Simulation summary

Zn2SnSiO6 (No. 146), at the lattice parameters of Zn2SnGeO6 by GW (G₀W₀@PBE) => theoretical lowest direct band-gap energy E_dir 3.247 eV
C4H4N8 (No. 14), external pressure of 6 GPa by PBEsol+D3(BJ) (remark: doubtful) => directionally averaged hole effective mass (harmonic mean) 2.033 m0